- LaMnNiP2 (I-4m2): r2SCAN meta-GGA volume 17.2 Å³ per atom